Calculated properties

## amorphous InGaZnO₄ generated with a cooling rate of 3 K/ps, O atom (bonded to 3 Ga; 2.69 Å from the defect) at an O vacancy holding one H (charge -1; as H on metal; the missing O was bonded to 2 Ga and 2 Zn; nearest metals Zn at 1.3 Å, Zn at 1.6 Å, Ga at 2.3 Å, In at 2.8 Å and Ga at 3.2 Å)
DFT (r2SCAN) results
remark: not checked against measurements; a learned potential made the glass; it may ionize in a larger cell; metals trap two of the electrons, and in HSE06 such forms are almost never as stable as charge +1; without the cell's charged background, about 0.2 eV higher per unit of positive charge; with the core hole its sign may differ
initial-state O 1s binding energy relative to the average for oxygen in the defect-free film: 0.62 eV
initial-state O 1s core-level binding energy shift relative to the same atom in the defect-free structure: -0.09 eV

## indium gallium oxide (amorphous, 2 In per 1 Ga), O atom (bonded to 2 In and 1 Ga; 3.59 Å from the defect) at interstitial H (charge -1; as H on metal; nearest metals In at 1.9 Å, In at 1.9 Å, Ga at 2.5 Å, Ga at 2.6 Å and In at 3.2 Å)
DFT (r2SCAN) results
remark: not checked against measurements; a learned potential made the glass; usually not the lowest form at this charge; includes a lasting rearrangement of the glass; without the cell's charged background, about 0.2 eV higher per unit of positive charge; with the core hole its sign may differ
initial-state O 1s binding energy relative to the average for oxygen in the defect-free film: -0.22 eV
initial-state O 1s core-level binding energy shift relative to the same atom in the defect-free structure: -0.12 eV